Simulation summary

[ωB97X-D3(BJ)] gaseous CaF2⁻, doublet, anion of: calcium difluoride: calcium–fluorine distance (centre to ligand) = 2.058 angstrom, θ(F–Ca–F) = 119 degrees